## Ag3Si in Cmmm
GGA-PBEsol results
density of states within about 0.2 eV of the Fermi level: 0.315 states/eV per atom
shear modulus (Hill average): 25.29 GPa
Young's modulus (Hill average): 70.78 GPa
Drude plasma energy (mean over directions): 7.599 eV
resistivity times mean free path, ρλ (mean over directions): 9.443 10⁻¹⁶ Ω m²
Poisson's ratio (Hill average): 0.399

## AuGeAs in P3m1
GGA-PBEsol results
density of states within about 0.2 eV of the Fermi level: 0.432 states/eV per atom
mean Fermi velocity: 10.12 10⁵ m/s

## TiPdSi2 in Pmn21, #31
r²SCAN results
density of states within about 0.2 eV of the Fermi level: 0.386 states/eV per atom

## MgZr2Sn in P4/mmm, #123
rMS-RPBEl results
density of states within about 0.2 eV of the Fermi level: 0.817 states/eV per atom
mean Fermi velocity: 4.051 10⁵ m/s

## SrPtCu in P-6m2, #187
r2SCAN+SOC results
density of states within about 0.2 eV of the Fermi level: 0.373 states/eV per atom
mean Fermi velocity: 6.673 10⁵ m/s

## Mo2GaC MAX phase in P63/mmc
r2SCAN+rVV10 results
density of states within about 0.2 eV of the Fermi level: 0.527 states/eV per atom

## Mg3Co2Cu in Cmmm, #65
GGA-PBEsol results
density of states within about 0.2 eV of the Fermi level: 0.690 states/eV per atom
shear modulus (Hill average): 55.02 GPa
Young's modulus (Hill average): 138.7 GPa
Poisson's ratio (Hill average): 0.261
longitudinal speed of sound in a polycrystal: 5.764 km/s
transverse speed of sound in a polycrystal: 3.280 km/s

## VTe2 (vanadium(IV) telluride) in P-3m1, #164
r2SCAN+D3(BJ) results
density of states within about 0.2 eV of the Fermi level: 0.735 states/eV per atom
mean Fermi velocity: 2.439 10⁵ m/s
spin polarisation near the Fermi level: 74.13 %
largest spin moment on one atom: 1.614 μB

## MoRuNi2 in I4/mmm, #139
TM results
density of states within about 0.2 eV of the Fermi level: 1.302 states/eV per atom
mean Fermi velocity: 2.574 10⁵ m/s

## LaScNi2Sn2 in P-3m1, #164
OFR2 results
density of states within about 0.2 eV of the Fermi level: 0.454 states/eV per atom

## L12 Mn3Pt in Pm-3m, -1.2% uniaxial strain along [110]
LAK results
density of states within about 0.2 eV of the Fermi level: 0.635 states/eV per atom
mean Fermi velocity: 3.737 10⁵ m/s
spin polarisation near the Fermi level: -51.20 %
largest spin moment on one atom: 3.969 μB
lab value: unstrained Mn3Pt (Cu3Au type, Pm-3m): ordered moment = 3 μB (for Mn, 77 K, atomically ordered)

## Ti2ZnSn in I4/mmm, #139
HSE12 results
density of states within about 0.2 eV of the Fermi level: 0.438 states/eV per atom
mean Fermi velocity: 5.744 10⁵ m/s

## VAu in P4/nmm, #129, under an applied pressure of 8 GPa
rSCAN results
density of states within about 0.2 eV of the Fermi level: 0.559 states/eV per atom
mean Fermi velocity: 3.952 10⁵ m/s
spin polarisation near the Fermi level: 26.86 %
largest spin moment on one atom: 0.843 μB

## Ba2RuZnO6 in Fm-3m, #225, -2% [111] uniaxial strain
r²SCAN results
remark: not the ground state
density of states within about 0.2 eV of the Fermi level: 0.499 states/eV per atom
spin polarisation near the Fermi level: 100 %
largest spin moment on one atom: 1.185 μB
energy relative to the unstrained cell: 3.538 meV/atom
uniaxial stress, positive in tension: -4.383 GPa

## In4AuSb5 in Imm2, #44, at the lattice parameters of In4GaSb5
HSE results
density of states within about 0.2 eV of the Fermi level: 0.441 states/eV per atom

## MoNiAu2 in P4mm, #99
HSE results
density of states within about 0.2 eV of the Fermi level: 0.574 states/eV per atom
mean Fermi velocity: 4.819 10⁵ m/s

## ζ′-Au5Sn, +0.75% [0001] uniaxial strain
GGA-PBEsol results
density of states within about 0.2 eV of the Fermi level: 0.267 states/eV per atom

## CoNiGeSi3 in R3m, +1.6% uniaxial strain along [0001]
revTPSS results
density of states within about 0.2 eV of the Fermi level: 0.203 states/eV per atom

## RhPt in Pm-3m, #221
HSE results
density of states within about 0.2 eV of the Fermi level: 0.800 states/eV per atom
mean Fermi velocity: 7.444 10⁵ m/s

## SrCaAg2Ni2Si4 in C222, #21
mBEEF results
density of states within about 0.2 eV of the Fermi level: 0.485 states/eV per atom

## MgMoRh2 in P4/mmm, #123
BLYP results
density of states within about 0.2 eV of the Fermi level: 0.780 states/eV per atom

## MgPt2Ga in P4/mmm, #123
OFR2 results
density of states within about 0.2 eV of the Fermi level: 0.227 states/eV per atom

## L12 MnNi3, +2% [001] uniaxial strain
r2SCAN+rVV10 results
density of states within about 0.2 eV of the Fermi level: 0.490 states/eV per atom
mean Fermi velocity: 4.631 10⁵ m/s
spin polarisation near the Fermi level: -27.47 %
largest spin moment on one atom: 3.609 μB
energy relative to the unstrained cell: 2.330 meV/atom
uniaxial stress, positive in tension: 3.510 GPa
lab value: unstrained MnNi3 (Pm-3m): ordered moment = 3.2 μB (for Mn, ordered alloy)

## NbPtAl2 in P4/mmm, #123, -1.5% [001] uniaxial strain
GGA-PBEsol results
density of states within about 0.2 eV of the Fermi level: 0.442 states/eV per atom
mean Fermi velocity: 4.426 10⁵ m/s
energy relative to the unstrained cell: 0.679 meV/atom
uniaxial stress, positive in tension: -0.886 GPa

## VNi6Bi in P4/mmm, -2% biaxial strain in the (001) plane
N12 results
remark: doubtful: the average over energy may be far from the value at the Fermi level itself, and can even change the other way
density of states within about 0.2 eV of the Fermi level: 0.777 states/eV per atom

## Hf3SSe4Te in P3m1, #156, -0.5% [11-20] uniaxial strain
r2SCAN+D3(BJ) results
density of states within about 0.2 eV of the Fermi level: 0.152 states/eV per atom
energy relative to the unstrained cell: 0.230 meV/atom
uniaxial stress, positive in tension: -0.582 GPa

## In3AlBi4 in R3m
GGA-PBEsol results
density of states within about 0.2 eV of the Fermi level: 0.079 states/eV per atom

## Au2Cu3 in I4/mmm, #139, under an applied pressure of 3 GPa
optB88-vdW results
density of states within about 0.2 eV of the Fermi level: 0.287 states/eV per atom

## Hf2ZrRh in P4/mmm
r2SCAN+SOC results
density of states within about 0.2 eV of the Fermi level: 0.878 states/eV per atom
mean Fermi velocity: 3.459 10⁵ m/s

## Mg2PtAg in P4/mmm
DFT-LDA results
density of states within about 0.2 eV of the Fermi level: 0.317 states/eV per atom
mean Fermi velocity: 8.321 10⁵ m/s

## PdAuIn2 in Fm-3m, #225
HSE results
density of states within about 0.2 eV of the Fermi level: 0.195 states/eV per atom
mean Fermi velocity: 14.27 10⁵ m/s

## BaGeF in R-3m
GGA-PBEsol results
density of states within about 0.2 eV of the Fermi level: 0.105 states/eV per atom